{"compound": "ZrN", "space_group": "Fm-3m", "system": "randomly placed F atoms on N sites, 12.0 per 100 lattice sites, or 24% of the N sites", "method": "DFT (PBEsol)", "remark": "many defects may have changed form on relaxing", "shortest distance from F to the nearest F [Å]": 2.19, "shortest distance from F to the nearest N [Å]": 2.37, "shortest distance from F to the nearest Zr [Å]": 2.03, "shortest distance from N to the nearest N [Å]": 3.04, "shortest distance from N to the nearest Zr [Å]": 2.05, "shortest distance from Zr to the nearest Zr [Å]": 2.84}
{"compound": "CoSi2", "space_group": "Fm-3m", "system": "randomly placed F atoms on Co sites, 12.1 per 100 lattice sites, or 36% of the Co sites", "method": "DFT (PBEsol)", "remark": "the lattice partly rebuilt itself on relaxing; a cell changed shape, which a film might not allow", "shortest distance from F to the nearest F [Å]": 2.29, "shortest distance from F to the nearest Co [Å]": 2.55, "shortest distance from F to the nearest Si [Å]": 1.66, "shortest distance from Co to the nearest Co [Å]": 3.38, "shortest distance from Co to the nearest Si [Å]": 2.15, "shortest distance from Si to the nearest Si [Å]": 2.28}